First-principles data

Nb$_2$PdS$_3$Se$_3$ [Cm], 2D sheet, 1 layer
functional: r2SCAN+D3(BJ)
average nearest-neighbor distance: 2.441 angstrom
distance between the outermost atomic planes: 3.522 angstrom
a-axis length: 3.323 angstrom
lattice constant b: 18.58 angstrom

ordered In$_{0.75}$Ga$_{0.25}$As$_{0.5}$Sb$_{0.5}$ [Pm], neutral In monovacancy (site 2 of 3), 32-atom cell
functional: GGA-PBEsol
density of states within about 0.4 eV of the Fermi energy: 0.227 states/eV per atom

ordered GaAl$_{0.5}$In$_{0.5}$S$_3$ [R3]
functional: r²SCAN
remark: doubtful: it includes the strain energy of another functional's geometry
ΔH$_f$: -0.81 eV atom⁻¹

Bi2ZrWO8 [C2], neutral O vacancy (site 1 of 4), 24-atom cell
functional: HSE06@PBE
theoretical highest occupied to lowest unoccupied eigenvalue gap: 1.624 eV